First-principles data

Cd3Se4Tl2 (P-3m1) was studied in HSE06, where its calculated minimum direct band gap equals 1.08 eV.

Within r²SCAN, Co2Li10O7 (I-4m2) is found to have a magnetic moment per atom of 0.0 μ_B/atom.

FeLaO4 (Cmc2_1) was studied in r2SCAN+U, where its crystal density equals 6.01 g/cm³ and its density of states at the Fermi level equals 0.276 per eV per atom.

Within PBE0, F6Li3Sc (P-3c1) is found to have a calculated band gap Eg of 10.2 eV.

Within r²SCAN, HgLi3 (Fm-3m) is found to have a magnetic moment per atom of 0.0 μ_B/atom.

RbVP2S7 (C2) was studied in r2SCAN+rVV10, where its calculated minimum direct band gap equals 0.87 eV.

Cr2VO6 (Cmcm) was studied in r2SCAN+U (remark: the magnetic order is undecided), where its largest local moment equals 2.38 μ_B, its net magnetization equals 0.00 T and its energy of the lowest non-ferromagnetic order relative to the ferromagnetic state equals -4 meV per magnetic atom.

Within r²SCAN, CrO7OsSr3 (I4mm) is found to have a cell volume per atom of 13 Å³/atom.